Calculated properties

[r²SCAN+rVV10] clean (2×2)-reconstructed AlN(000-1) with aluminum adatoms, reaction GeH4(g) → GeH3* + H* (dissociative adsorption; GeH3 goes to the Al adatom and H to the N rest atom) at an adatom and the nearest rest atom (bare Al and bare N), lateral cell area of 1.00 nm² (remark: not checked against measurements): reactant adsorption energy (negative if bound) = -0.61 eV, E(product, best site found) − E(separated reactants) = -2.88 eV
[HSE06-D3(BJ)//r²SCAN+rVV10 with a CCSD(T) cluster correction] α-cristobalite SiO2(101) with 4.9 NH2 per nm², etch step (*O)2SiF2 + HF(g) → (*O)SiF3 + *OH (HF breaking the Si-O back bond; once the site has reacted with 1 HF), 1.63 nm² slab model (remark: not checked against measurements; the surface is metastable, as it has a lower form): E_ads of the reactant (negative if bound) = -0.57 eV, energy of reaction (infinitely separated reactants to product) = -0.03 eV